cubic TiFe4Rh (F-43m) by r2SCAN -> colour CIELAB (L*) 82, colour CIELAB (a*) 2, colour CIELAB (b*) 8, colour CIELAB (C*) 8
orthorhombic Gd2IrO6 (P2_12_12_1) by r2SCAN -> electron mass (along a) 16 m_e, electron mass (along b) 19 m_e, electron mass (along c) 32 m_e
Ti3W2MoB4 (Amm2) by r2SCAN -> states at the Fermi level 0.32 per eV per atom
LaAuSb (P63/mmc) by r2SCAN+rVV10 -> electrons per atom (filled shells, Sb 5s) 1.6, band centre from the Fermi level (filled shells, Sb 5s) -9.96 eV, electrons per atom (filled shells, Sb 5p) 3.7, band centre from the Fermi level (filled shells, Sb 5p) -3.09 eV
orthorhombic TaW5Mo6 (Immm) by r2SCAN (remark: metallic, and in good metals electrons carry most of the heat) -> bulk over shear modulus 2.07, longitudinal sound speed 5.69 km/s, transverse sound speed 3.09 km/s, mean sound speed 3.45 km/s, Debye temperature 408 K, minimum lattice thermal conductivity 1.0 W/(m K)
orthorhombic Sr3Ca4Sn3N2 (Cmmm) by r2SCAN -> mean Bader charge (Sr) 1.30 e, mean Bader charge (Ca) 1.37 e, mean Bader charge (Sn) -1.75 e, mean Bader charge (N) -2.06 e
monoclinic K2Cu2HfS4 (C2/m) by HSE06 -> theoretical least direct gap 0.96 eV, theoretical band gap with spin-orbit coupling 0.97 eV, theoretical least direct gap with spin-orbit coupling 0.97 eV
monoclinic KPaBr5 (C2/c) by r2SCAN+rVV10 -> net magnetic moment 0.00 μB/atom
rhombohedral Ca7NiIr2O12 (R32) by r2SCAN+U -> log moment slope with log volume 0.22, hydrostatic bulk modulus 120 GPa
orthorhombic Ta3Ru4Ge (Pmmm) by r2SCAN -> volume 15.2 Å³/atom
hexagonal Ni5P2 (P6_3cm) by r2SCAN -> mean Bader basin volume (Ni) 9.8 Å³, mean Bader basin volume (P) 12.6 Å³
Sc2MgZnGa2 (P-6m2) by r2SCAN -> interband ε2 (0.5 eV) 36, interband ε2 (0.75 eV) 45, interband ε2 (1 eV) 38, interband ε2 (1.25 eV) 24, interband ε2 (1.5 eV) 21, interband ε2 (2 eV) 16
Y4RuCu3 (P4/mmm) by r2SCAN -> bulk modulus 83 GPa
tetragonal TlAlSe2 (I4/mcm) by r2SCAN+rVV10 -> field gradient Vzz (Se) 9.17 ×10²¹ V/m², field gradient's asymmetry (Se) 0.86
K5PaTe5 (C2/m) by r2SCAN+rVV10 -> mean Bader charge (K) 0.79 e, mean Bader charge (Pa) 1.98 e, mean Bader charge (Te) -1.18 e
tetragonal SrEuAg2Te2F2 (P4mm) by r2SCAN -> theoretical least direct gap 0.50 eV, theoretical band gap with spin-orbit coupling 0.20 eV
monoclinic Sr2ZnNbO6 (P2_1/c) by r2SCAN -> log moment slope with log volume 0.36, hydrostatic bulk modulus 138 GPa
trigonal NbW3Fe8 (P3m1) by r2SCAN -> net magnetic moment 1.72 μB/atom
seligmannite PbCuAsS3 by r2SCAN -> theoretical least direct gap with spin-orbit coupling 0.65 eV; vs experiment: band gap = 1.31 eV (orthorhombic)
Ca2MgCu4 (I4/mcm) by r2SCAN -> absorption of a small sphere in water (400 to 700 nm) 30 μm²/μm³, absorption of a small sphere in water (700 to 1350 nm) 5.4 μm²/μm³
C28H28CuN2O8 (P-1) by r2SCAN+rVV10 -> nearest neighbours (H–O) 0.99 Å, nearest neighbours (H–C) 1.08 Å, nearest neighbours (C–O) 1.27 Å, nearest neighbours (N–C) 1.34 Å, nearest neighbours (C–C) 1.38 Å, nearest neighbours (Cu–O) 1.96 Å
tetragonal WPd12Sn3 (P4/mmm), 119Sn Mössbauer parameters by r2SCAN -> mean isomer shift against CaSnO3 or SnO2 1.66 mm/s
hexagonal ScNi6Si6 (P6/mmm) by r2SCAN -> mean Bader charge (Sc) 1.51 e, mean Bader charge (Ni) -0.40 e, mean Bader charge (Si) 0.15 e
monoclinic LiVF4 (P2/c) by r2SCAN+U -> nearest neighbours (V–F) 1.87 Å, nearest neighbours (Li–F) 1.99 Å